Computed values

1. a-SiO2 with an OH site density of 4.1 sites/nm², reaction Ru(dmbd)(CO)3 → Ru(dmbd)(CO)2* + CO (Ru(dmbd)(CO)3 = tricarbonyl(2,3-dimethylbutadiene)ruthenium) at a full inhibitor layer of butylphosphonic acid (bound by BuPO3H2 + OH* → PC4H10O3* + H2O; 3.4 per nm²), surface cell area 1.45 nm², p = 10 Pa: transition-state theory on r²SCAN+rVV10 (remark: not checked against measurements; from a constrained structure, not a true saddle; one patch of a glass that a learned potential made; the final products' energy is unknown; the slab has a lower form; with estimated vibrations) base-10 logarithm of the per-site net rate in s⁻¹ at 150 °C, assuming no competing reactions -54.2, base-10 logarithm of the per-site net rate in s⁻¹ at 250 °C, assuming no competing reactions -44.0, base-10 logarithm of the per-site net rate in s⁻¹ at 350 °C, assuming no competing reactions -37.1